## Zr<sub>2</sub>InZn<sub>6</sub> [P6/mmm]
PET-OMAD-S (machine-learned potential) results
Hill-averaged shear modulus G<sub>H</sub>: 36.07 GPa
Hill-averaged Young's modulus: 95.05 GPa
elastic constant C<sub>11</sub>: 157.5 GPa
elastic constant C<sub>12</sub>: 59.58 GPa
elastic constant C<sub>13</sub>: 71.69 GPa
elastic constant C<sub>33</sub>: 89.64 GPa

## CdZnGeSe<sub>4</sub> [I-4]
DFT-PBEsol results
Hill-averaged shear modulus G<sub>H</sub>: 18.57 GPa
Hill-averaged Young's modulus: 48.05 GPa
elastic constant C<sub>11</sub>: 62.89 GPa
elastic constant C<sub>12</sub>: 44.04 GPa
elastic constant C<sub>13</sub>: 25.97 GPa

## CdHg<sub>2</sub>S<sub>3</sub> [Cmc2<sub>1</sub>]
DFT-PBEsol results
Hill-averaged shear modulus G<sub>H</sub>: 16.07 GPa
Hill-averaged Young's modulus: 44.28 GPa
isotropic Poisson ratio (VRH): 0.378
polycrystalline longitudinal sound velocity: 3.488 km s⁻¹
transverse sound velocity v<sub>t</sub> of the polycrystalline aggregate: 1.547 km s⁻¹
θ<sub>D</sub> from elastic constants: 177.5 K

## ZnLaNi<sub>2</sub>As<sub>2</sub> [P-3m1]
SevenNet-0 (machine-learned potential) results
Hill-averaged shear modulus G<sub>H</sub>: 19.78 GPa
Hill-averaged Young's modulus: 55.88 GPa
elastic constant C<sub>11</sub>: 159.5 GPa
elastic constant C<sub>12</sub>: 94.81 GPa
elastic constant C<sub>13</sub>: 87.28 GPa
elastic constant C<sub>33</sub>: 118.0 GPa

## delta′-NbN, pressure: 10 GPa
PET-OMAD-S (machine-learned potential) results
Hill-averaged shear modulus G<sub>H</sub>: 187.3 GPa
Hill-averaged Young's modulus: 474.6 GPa
elastic constant C<sub>11</sub>: 566.6 GPa
elastic constant C<sub>12</sub>: 234.3 GPa
elastic constant C<sub>13</sub>: 217.0 GPa
elastic constant C<sub>33</sub>: 581.1 GPa
experiment: NbN (hexagonal) at ambient pressure: Young's modulus 480 GPa; NbN (phase not stated) at ambient pressure: shear modulus 156 GPa (isotropic average)

## AgCuHgSnTe4 [I-4]
DFT (LDA) results
Hill-averaged shear modulus G<sub>H</sub>: 17.40 GPa
Hill-averaged Young's modulus: 46.96 GPa
elastic constant C<sub>11</sub>: 66.69 GPa
elastic constant C<sub>12</sub>: 44.81 GPa
elastic constant C<sub>13</sub>: 44.84 GPa
elastic constant C<sub>33</sub>: 64.72 GPa

## PtZnAg<sub>2</sub> [P4mm]
MACE-MPA-0 (machine-learned potential) results
Hill-averaged shear modulus G<sub>H</sub>: 34.17 GPa
Hill-averaged Young's modulus: 92.18 GPa
elastic constant C<sub>11</sub>: 158.9 GPa
elastic constant C<sub>12</sub>: 64.20 GPa
elastic constant C<sub>13</sub>: 91.56 GPa
elastic constant C<sub>33</sub>: 109.1 GPa

## FeCu<sub>2</sub>Zn<sub>4</sub> [I4/mmm]
PET-OMat-S (machine-learned potential) results
Hill-averaged shear modulus G<sub>H</sub>: 17.08 GPa
Hill-averaged Young's modulus: 48.13 GPa
elastic constant C<sub>11</sub>: 154.8 GPa
elastic constant C<sub>12</sub>: 22.48 GPa
elastic constant C<sub>13</sub>: 84.01 GPa
elastic constant C<sub>33</sub>: 111.1 GPa

## InTiAl<sub>2</sub>Sb<sub>4</sub> [I-4]
PET-OMat-S (machine-learned potential) results
Hill-averaged shear modulus G<sub>H</sub>: 15.64 GPa
Hill-averaged Young's modulus: 42.16 GPa
elastic constant C<sub>11</sub>: 60.57 GPa
elastic constant C<sub>12</sub>: 41.06 GPa
elastic constant C<sub>13</sub>: 37.93 GPa
elastic constant C<sub>33</sub>: 60.17 GPa

## ordered Cd<sub>0.25</sub>Hg<sub>0.5</sub>Zn<sub>0.25</sub>Te [P-4m2]
GAM results
Hill-averaged shear modulus G<sub>H</sub>: 13.05 GPa
Hill-averaged Young's modulus: 33.96 GPa
elastic constant C<sub>11</sub>: 48.70 GPa
elastic constant C<sub>12</sub>: 13.61 GPa
elastic constant C<sub>13</sub>: 23.01 GPa
elastic constant C<sub>33</sub>: 40.02 GPa

## ordered SnS<sub>1.75</sub>Se<sub>0.25</sub> [R3m]
PET-OMat-S (machine-learned potential) results
Hill-averaged shear modulus G<sub>H</sub>: 25.38 GPa
Hill-averaged Young's modulus: 62.04 GPa
elastic constant C<sub>11</sub>: 74.92 GPa
elastic constant C<sub>12</sub>: 19.29 GPa
elastic constant C<sub>13</sub>: 15.60 GPa
elastic constant C<sub>33</sub>: 84.58 GPa

## LuAsO4 [I41/amd]
DFT-r2SCAN results
Hill-averaged shear modulus G<sub>H</sub>: 69.78 GPa
Hill-averaged Young's modulus: 181.9 GPa
elastic constant C<sub>11</sub>: 276.2 GPa
elastic constant C<sub>12</sub>: 48.62 GPa
elastic constant C<sub>13</sub>: 104.0 GPa
elastic constant C<sub>33</sub>: 352.7 GPa